DFT results

YAuSn [P6_3mc] by r2SCAN meta-GGA → number of 5p electrons per tin atom in filled states 3.2, occupied Sn 5p band center relative to the Fermi level -3.31 eV
Y2Zn7In [P-4m2] by r2SCAN meta-GGA → number of 4d electrons per yttrium atom in filled states 2.6, occupied Y 4d band center relative to the Fermi level -1.87 eV, number of 3d electrons per zinc atom in filled states 10, occupied Zn 3d band center relative to the Fermi level -7.44 eV, number of 5s electrons per indium atom in filled states 1.4, occupied In 5s band center relative to the Fermi level -6.09 eV
TaVRu [I4mm] by r2SCAN meta-GGA → number of 5d electrons per tantalum atom in filled states 3.9, occupied Ta 5d band center relative to the Fermi level -2.95 eV, number of 3d electrons per vanadium atom in filled states 3.8, occupied V 3d band center relative to the Fermi level -2.22 eV, number of 4d electrons per ruthenium atom in filled states 7.3, occupied Ru 4d band center relative to the Fermi level -3.49 eV
BaMgAgAl [R3m] by r2SCAN meta-GGA → number of 5p electrons per barium atom in filled states 6.0, occupied Ba 5p band center relative to the Fermi level -14.38 eV, number of 4d electrons per silver atom in filled states 9.8, occupied Ag 4d band center relative to the Fermi level -5.36 eV, number of 3p electrons per aluminum atom in filled states 3.4, occupied Al 3p band center relative to the Fermi level -1.82 eV
TlHgZrF7 [Cmcm] by r2SCAN meta-GGA → number of 6s electrons per thallium atom in filled states 1.9, DOS-weighted average of E − E_VBM over occupied Tl 6s states -1.25 eV, number of 6p electrons per thallium atom in filled states 0.3, DOS-weighted average of E − E_VBM over occupied Tl 6p states -2.44 eV, number of 5d electrons per mercury atom in filled states 9.9, DOS-weighted average of E − E_VBM over occupied Hg 5d states -3.21 eV
MnIn2SbO8 [Cmmm] by r2SCAN+U → number of 3d electrons per manganese atom in filled states 4.7, occupied Mn 3d band center relative to the Fermi level -3.99 eV, number of 5s electrons per indium atom in filled states 0.5, occupied In 5s band center relative to the Fermi level -5.04 eV, number of 5p electrons per indium atom in filled states 0.7, occupied In 5p band center relative to the Fermi level -3.39 eV
VWIr6 [P-6m2] by r2SCAN meta-GGA → number of 3d electrons per vanadium atom in filled states 3.8, occupied V 3d band center relative to the Fermi level -2.65 eV, number of 5d electrons per tungsten atom in filled states 4.8, occupied W 5d band center relative to the Fermi level -4.07 eV, number of 5d electrons per iridium atom in filled states 7.8, occupied Ir 5d band center relative to the Fermi level -4.07 eV
Zr5AlPb2 [I4/mcm] by r2SCAN meta-GGA → number of 6p electrons per lead atom in filled states 3.0, occupied Pb 6p band center relative to the Fermi level -2.52 eV